First-principles data

NH₃ adsorbed on Ru(0001) with a precoverage of 5.9 NH nm⁻², periodic surface cell of 1.02 square nanometres | RPBE//rev-vdW-DF2 (remark: the same calculation in rev-vdW-DF2 missed its lab check on clean surfaces) | adsorption energy ΔE_ads (exothermic negative): -0.27 eV | ΔΔE_ads vs. clean surface (positive = weaker binding): 0.38 eV
α-cristobalite SiO₂(101) with a surface NH₂ density of 4.9 nm⁻², band of the symmetric N-H stretch of weakly hydrogen-bonded NH2 bonded to Si (one mode per cell) at the reacting site before the step N-H* + SiMe3(NMe2) → N-SiMe3* + HNMe2, slab model with a cell area of 1.6 nm² | r2SCAN+rVV10 (remark: one of several forms of this termination) | mean length of the bonds involved in the stretch: 1.015 Å | longitudinal interatomic force constant (Cartesian IFC) of the bond: 40.8 eV/Å² | H-bond length d(H···N): 2.47 Å
GaInZnO4 in R3m, Er incorporated on the In sublattice, ordered host, 1×10²⁰ defects per cm³ in charge state 0 | PBEsol (partly with r2SCAN force constants) + T-matrix and Boltzmann transport (remark: the same calculation in r2SCAN missed its lab check; the real, disordered material conducts heat much less well) | mean phonon-defect scattering rate τ⁻¹ at a frequency of 0.5 THz: 0.0052 ns⁻¹ | mean phonon-defect scattering rate τ⁻¹ at a frequency of 1 THz: 0.090 ns⁻¹ | mean phonon-defect scattering rate τ⁻¹ at a frequency of 1.5 THz: 0.79 ns⁻¹ | mean phonon-defect scattering rate τ⁻¹ at a frequency of 2 THz: 44 ns⁻¹ | mean phonon-defect scattering rate τ⁻¹ at a frequency of 3 THz: 24 ns⁻¹ | mean phonon-defect scattering rate τ⁻¹ at a frequency of 4 THz: 30 ns⁻¹
reaction cyclo[CH2CH2CH2CH2CH2CH]* → cyclo[CH2CH2CH2CH2CHCH]* + H* on Si-terminated hexagonal MoSi2(10-11) | r2SCAN+rVV10//rev-vdW-DF2 (remark: not checked against measurements) | energy change of the surface reaction, each species adsorbed on its own: -0.26 eV
MgCp2 adsorbed on Ir(111), with a quarter layer of O in fcc hollows (2×2), undissociated, 0.98 molecules/nm² | vdW-DF2 (remark: partly dissociated, with a bond stretched by over 18%) | minimum Mg-O distance between adsorbate Mg and surface O: 2.00 Å
Si(111), with one H on each top Si atom, etch step (*Si)SiH3 + H(g) → *Si• + SiH4(g) (H• breaking the last Si-Si back bond; once the site has reacted with 2 H2), 1.15 nm² cell | rev-vdW-DF2//r2SCAN+rVV10 (remark: r2SCAN+rVV10 missed its lab check on barriers; its electronic state is in doubt; no saddle was found; semilocal DFT tends to lower or remove radicals' barriers) | overall energy barrier, desorption included (largest energy rise from any state to any later state): 0.24 eV
initially clean anatase TiO₂(101) after adsorption of 5.2 HF/nm², removal of one surface atom as H2O(g), in-plane supercell area: 1.16 nm2 | RPBE//r2SCAN+rVV10 (remark: not checked against measurements; an upper bound) | energy cost of removal at the easiest site found, with any ligands abstracted from the surface: 0.63 eV
single Ag_ad on clean NiSi(010) (standard Pnma setting, b shorter than a and c) | r2SCAN+rVV10 (remark: this method missed its lab check on barriers; the thin slab distorts; the surface is metastable, as it has a lower form) | adatom migration barrier for hopping in the most favourable direction: 0.267 eV | activation energy for adatom hopping in the second easiest direction: 0.757 eV